DFT results

* BrI in Cmcm, started as Cmc21: r²SCAN+D3(BJ) ΔE relative to Cmcm -0.05 meV/atom
* CsCl-type PdY: HSE06 (remark: doubtful: it includes the strain energy of another functional's geometry) ΔE relative to Cmcm 37.57 meV/atom
* cubic ZnCa in #221: TPSS (remark: doubtful: it includes the strain energy of another functional's geometry) ΔE relative to Cmcm 13.75 meV/atom